DFT results

TM gives the IrCuZnGa(100) surface (#119) (film 5.7 angstroms in thickness) a work function of 4.6 eV.
r²SCAN+rVV10 gives the (11-20) surface of Nb4NiInC2 (P-6m2) (7.8 Å film) a work function of 3.7 eV.
HSE06 gives the (10-10) surface of MoNi5 (P-62m) (15.1 Å film) a work function of 4.7 eV.
TASK gives a chlorine dopant on a sulfur site (ClS) in a sheet of Mo2SSe2Te (on 1 of 6 sublattice sites) (remark: doubtful) a work function of 3.9 eV.
vdW-DF3-opt1 predicts that a slab model of the (100) surface of YIn6 (thickness: approx. 10 Å) has a work function of 4.1 eV.
r²SCAN+rVV10 gives the (10-10) surface of Mo3Co3Al2 (R32) (6.0 Å film) a work function of 4.6 eV.
r2SCAN gives a (110) film of PtZnIn (about 11 Å thick, with Ga for the outermost In) (remark: doubtful: the k-mesh, or the interpolation on it, may be too coarse) a work function of 4.4 eV.
PBEsol gives the (0001) surface of Pd3Te2 (R32) (10.6 Å film) a work function of 5.0 eV.
r²SCAN+SOC gives the Gd2CoAl4Ge2(100) surface (#139) (film 4.1 angstroms in thickness) a work function of 3.6 eV.
r2SCAN gives the LaAlGe2(001) surface (#63) (film 9.4 angstroms in thickness) a work function of 3.6 eV.
r²SCAN+SOC gives the Sc2IrPt(110) surface (#123) (film 9.1 angstroms in thickness) a work function of 4.0 eV.
HISS+SOC gives a sheet of Ta2ReS5Se (Cm) (2 layers) (remark: doubtful) a work function of 6.4 eV.
rev-vdW-DF2 predicts that the (11-20) surface of Ti3TaC2N2 (R-3m) (4.6 Å film) has a work function of 4.0 eV.
vdW-DF-C09 predicts that a (10-10) film of Sc3RuPt2 (about 12 Å thick ({211} on the underlying cubic axes), with Ir for the outermost Pt) has a work function of 3.3 eV.
r²SCAN+SOC gives the ScAgGe(11-20) surface (#187) (film 4.3 angstroms in thickness) a work function of 4.2 eV.
mBEEF predicts that the Mg4La2PtCu(010) surface (#38) (film 6.5 angstroms in thickness) has a work function of 3.2 eV.
optB88-vdW gives a sheet of Sn2Se3Te (Pm) (2 layers) (remark: doubtful) a work function of 5.8 eV.
LDA predicts that the (101) surface of Sc4Co (I4/m) (8.9 Å film) has a work function of 3.1 eV.
HSE06 predicts that the (110) surface of Ta8Nb (I4/mmm) (20.9 Å film) has a work function of 4.9 eV.
HSE06 predicts that an atomically thin sheet of NbW4S8Se2 (#8) (number of layers: 2) has a work function of 5.9 eV.
r2SCAN predicts that the YPd2Ge2(100) surface (#139) (film 6.3 angstroms in thickness) has a work function of 4.3 eV.
BEEF-vdW gives a slab model of the (001) surface of Y5InTe4 (with a thickness of about 9 Å, orientation given in the ordered crystal's own axes) a work function of 3.4 eV.
r2SCAN gives the (010) surface of Pd4CuSn (C2/m) (12.9 Å film) a work function of 4.5 eV.
r2SCAN gives the (100) surface of V3W3Mo2 (Immm) (6.1 Å film) a work function of 4.0 eV.
LDA gives a (0001) film of CoPd (about 8 Å thick ({111} on the underlying cubic axes), with Ru for the outermost Pd) (remark: doubtful) a work function of 5.5 eV.
vdW-DF3-opt1 predicts that a sheet of Nb2Te (P4/nmm) (2 layers) has a work function of 4.0 eV.
r2SCAN gives the Co2Pt(110) surface (#139) (film 9.3 angstroms in thickness) a work function of 4.8 eV.
PBEsol gives the Ti4CuSi4(010) surface (#12) (film 7.2 angstroms in thickness) a work function of 4.2 eV.
SG4 gives a slab model of the (110) surface of Ta2AuAl (roughly 8 Å in thickness, outermost Al sites occupied by Ga) a work function of 4.5 eV.
HSE06 gives a slab model of the (0001) surface of Ca3Mg4Y2 (thickness ≈ 10 Å, indices referred to the ordered cell, Sr substituted for the outermost Ca) (remark: doubtful: this k-mesh is coarse for a metal) a work function of 2.2 eV.
HSE06 predicts that the In5P4As(100) surface (#82) (film 4.7 angstroms in thickness) (remark: doubtful) has a work function of 4.3 eV.
PBEsol predicts that the Ti2Cr(101) surface (#139) (film 14.5 angstroms in thickness) has a work function of 3.5 eV.